Simulation summary

rev-vdW-DF2 predicts that WTe3Se8 in R-3m has a lowest zone-center optical phonon frequency (negative if imaginary) of 47.14 1/cm.

GGA-PBEsol predicts that YAgMgCa in F-43m, #216 has a lowest zone-center optical phonon frequency (negative if imaginary) of 73.89 1/cm.

PET-MAD-S 1.6 (machine-learned potential) gives SnZnPdSc in F-43m, #216 a lowest zone-center optical phonon frequency (negative if imaginary) of 95.14 1/cm.

GGA-PBEsol gives FeMn2Si in F-43m, #216 (remark: not the ground state; doubtful) a lowest zone-center optical phonon frequency (negative if imaginary) of 265.1 1/cm.

GGA-PBEsol gives Al2Ru4WTi in P4/mmm, #123 a lowest zone-center optical phonon frequency (negative if imaginary) of 131.0 1/cm.

PET-MAD-S 1.6 (machine-learned potential) gives ZnPtSc in P-62m, #189 a lowest zone-center optical phonon frequency (negative if imaginary) of 81.11 1/cm.

HSE gives K2MoO2S2 in C2/c a lowest zone-center optical phonon frequency (negative if imaginary) of 42.60 1/cm.

vdW-DF2 gives NiCu2 in P-3m1 (+2.25% uniaxial strain along [11-20]) a lowest zone-center optical phonon frequency (negative if imaginary) of 78.14 1/cm.